{"formula": "ZrSnTe", "sg": "P4/nmm, tetragonal", "case": "(100) surface plane, terminated by a half-occupied layer of ZrSnTe, with ZrSnTe beneath", "xc": "r2SCAN", "surface energy σ [J/m²]": 0.9}
{"formula": "BaMnO(BO3)", "sg": "Pnma", "case": "(001) surface, ending in O over B, 2 O, Ba and O", "xc": "r²SCAN+U", "surface energy σ [J/m²]": 0.8}
{"formula": "NdIrSi", "sg": "P213, cubic", "case": "(100) surface plane, Ir-terminated, with Nd beneath", "xc": "r2SCAN", "surface energy σ [J/m²]": 1.8}
{"formula": "Sr3Ir4Sn4", "sg": "I-43m, cubic", "case": "(110) surface plane, terminated by a half-occupied layer of Sr, with Sn beneath", "xc": "r2SCAN", "surface energy σ [J/m²]": 1.1}
{"formula": "Nd4Ni3O8", "sg": "I4/mmm, tetragonal", "case": "(105) surface plane, terminated by a half-occupied layer of Nd2O, with Ni beneath", "xc": "r²SCAN+U", "surface energy σ [J/m²]": 1.3}
{"formula": "YNi3Al9", "sg": "R32, rhombohedral", "case": "(0001) surface plane, terminated by a half-occupied layer of Al, with 3 Al and 3 Ni beneath", "xc": "r2SCAN", "surface energy σ [J/m²]": 1.6}
{"formula": "La3NiAlS7", "sg": "P63, hexagonal", "case": "(11-20) surface plane, terminated by a half-occupied layer of S, with a half-occupied layer of Ni2Al2S2, a half-occupied layer of S and La beneath", "xc": "r2SCAN", "surface energy σ [J/m²]": 0.9}
{"formula": "K2CuNbS4", "sg": "Fddd, orthorhombic", "case": "(001) surface plane, K-terminated, with 2 S beneath", "xc": "r²SCAN+rVV10", "surface energy σ [J/m²]": 0.2}